Relaxed structures from a DFT study of CH2CHCH2 adsorbed on Ni-terminated δ-Ni2Si(100) (axes b < a < c) precovered with 13.4 Si per nm²

They can include metastable forms and reference structures, such as a clean host or a free molecule. Learned potentials proposed many of the starting structures, and made any amorphous part.

A slab (C3H5Ni48Si38), relaxed in rev-vdW-DF2 with the first 32 atoms held:
94
Lattice="10.2355 0 0 -0.551 10.2207 0 0 0 25" pbc="T T F"
Ni 0.311 1.679 6
Ni 7.85 4.234 6
Ni 5.154 6.789 6
Ni 2.457 9.344 6
Ni 4.737 0.949 6.646
Ni 2.041 3.504 6.646
Ni 9.58 6.059 6.646
Ni 6.883 8.614 6.646
Si 9.008 0.055 6.872
Si 6.311 2.61 6.872
Si 3.615 5.165 6.872
Si 0.918 7.72 6.872
Si 2.542 1.332 7.232
Si -0.155 3.887 7.232
Si 7.384 6.443 7.232
Si 4.687 8.998 7.232
Ni 8.507 2.226 7.459
Ni 5.81 4.782 7.459
Ni 3.114 7.337 7.459
Ni 0.417 9.892 7.459
Ni 6.777 0.401 8.104
Ni 4.081 2.956 8.104
Ni 1.384 5.511 8.104
Ni 8.923 8.067 8.104
Ni 0.762 2.154 8.508
Ni 8.3 4.709 8.508
Ni 5.604 7.264 8.508
Ni 2.907 9.819 8.508
Ni 9.268 0.329 9.154
Ni 6.571 2.884 9.154
Ni 3.874 5.439 9.154
Ni 1.178 7.994 9.154
Si 5.007 1.233 9.325
Si 2.302 3.775 9.278
Si 9.846 6.332 9.318
Si 7.144 8.896 9.289
Si 8.764 2.506 9.703
Si 6.083 5.051 9.694
Si 3.378 7.613 9.738
Si 0.667 10.187 9.681
Ni 2.81 1.611 9.911
Ni 0.093 4.152 9.927
Ni 7.652 6.717 9.91
Ni 4.952 9.279 9.917
Ni 1.87 5.953 10.582
Ni 7.281 0.93 10.671
Ni 4.597 3.481 10.676
Ni 9.367 8.629 10.661
Ni 0.213 1.59 11.08
Ni 5.081 6.64 11.13
Ni 2.327 9.336 11.063
Ni 7.729 4.093 11.179
Ni 2.054 3.455 11.539
Ni 6.86 8.58 11.54
Ni 4.683 0.875 11.581
Ni 9.495 6.002 11.597
Si 0.831 7.639 11.822
Si 2.466 1.278 12.144
Si 6.221 2.521 12.071
Si 3.55 5.075 12.07
Si 7.257 6.351 12.117
Si 8.379 10.214 12.121
Si -0.16 3.798 12.173
Si 4.666 8.919 12.162
Ni 3.027 7.365 12.436
Ni 0.379 9.878 12.712
Ni 8.563 2.194 12.787
Ni 5.735 4.776 12.87
Ni 1.33 5.444 13.031
Ni 6.721 0.338 13.075
Ni 4.019 2.754 13.21
Ni 8.688 7.906 13.17
Si 7.808 4.197 13.703
Si 0.275 1.566 13.913
Si 4.906 6.694 13.851
Si 2.242 9.06 13.91
Si 1.911 3.339 14.001
Si 4.464 0.631 14.051
Si 9.513 5.948 14.091
Si 6.592 8.451 14.056
Si -0.146 8.804 14.649
Si 2.656 6.79 14.697
Si 7.514 1.938 14.919
Si 5.514 3.527 14.898
Si 6.249 0.01 15.494
Si 1.13 5.146 15.462
C 10.157 1.148 15.793
C 9.477 9.868 16.119
C 8.963 2.03 16.203
H 0.842 1.526 16.279
H 9.295 3.084 16.251
H 8.42 9.577 16.256
H -0.233 9.612 17.052
H 8.578 1.761 17.203

A slab (C3H5Ni48Si38), relaxed in rev-vdW-DF2 with the first 32 atoms held:
94
Lattice="10.2355 0 0 -0.551 10.2207 0 0 0 25" pbc="T T F"
Ni 0.311 1.679 6
Ni 7.85 4.234 6
Ni 5.154 6.789 6
Ni 2.457 9.344 6
Ni 4.737 0.949 6.646
Ni 2.041 3.504 6.646
Ni 9.58 6.059 6.646
Ni 6.883 8.614 6.646
Si 9.008 0.055 6.872
Si 6.311 2.61 6.872
Si 3.615 5.165 6.872
Si 0.918 7.72 6.872
Si 2.542 1.332 7.232
Si -0.155 3.887 7.232
Si 7.384 6.443 7.232
Si 4.687 8.998 7.232
Ni 8.507 2.226 7.459
Ni 5.81 4.782 7.459
Ni 3.114 7.337 7.459
Ni 0.417 9.892 7.459
Ni 6.777 0.401 8.104
Ni 4.081 2.956 8.104
Ni 1.384 5.511 8.104
Ni 8.923 8.067 8.104
Ni 0.762 2.154 8.508
Ni 8.3 4.709 8.508
Ni 5.604 7.264 8.508
Ni 2.907 9.819 8.508
Ni 9.268 0.329 9.154
Ni 6.571 2.884 9.154
Ni 3.874 5.439 9.154
Ni 1.178 7.994 9.154
Si 5.014 1.22 9.281
Si 2.297 3.793 9.269
Si 7.151 8.892 9.309
Si 9.853 6.349 9.371
Si 8.759 2.521 9.693
Si 6.077 5.063 9.687
Si 3.378 7.583 9.711
Si 0.654 10.169 9.732
Ni 2.814 1.609 9.843
Ni 0.086 4.171 9.943
Ni 7.646 6.705 9.938
Ni 4.946 9.252 9.904
Ni 7.305 0.894 10.647
Ni 4.565 3.513 10.635
Ni 9.358 8.575 10.643
Ni 1.861 6 10.671
Ni 2.363 9.211 11.054
Ni 0.092 1.564 11.185
Ni 7.674 4.095 11.234
Ni 5.014 6.584 11.185
Ni 4.641 0.814 11.498
Ni 1.974 3.399 11.473
Ni 6.796 8.55 11.559
Ni 9.474 5.981 11.668
Si 6.183 2.473 11.949
Si 2.386 1.199 12.021
Si 0.794 7.585 12.006
Si 3.49 5.018 12.123
Si 7.222 6.354 12.149
Si 4.572 8.85 12.142
Si 8.322 10.17 12.15
Si 9.967 3.755 12.17
Ni 0.396 9.769 12.552
Ni 2.978 7.3 12.669
Ni 8.437 2.175 12.917
Ni 3.916 2.689 12.946
Ni 5.694 4.736 12.97
Ni 6.584 0.309 13.053
Ni 1.295 5.191 13.093
Ni 8.726 7.997 13.192
Si 0.217 1.449 13.828
Si 7.812 4.237 13.76
Si 4.925 6.707 13.877
Si 4.438 0.663 14.009
Si 6.634 8.436 14.041
Si 2.134 9.153 14.03
Si 1.98 3.173 14.058
Si 9.419 6.029 14.124
Si 5.104 3.294 14.736
Si 7.059 1.926 14.768
Si -0.301 9.379 14.786
Si 2.905 7.207 15.123
Si 1.16 5.653 15.314
Si 5.688 10.091 15.52
C 2.489 3.301 15.952
C 3.94 3.789 16.187
H 2.397 2.269 16.339
H 3.972 4.891 16.253
C 1.409 4.218 16.563
H 0.453 3.673 16.658
H 4.325 3.403 17.146
H 1.678 4.595 17.564
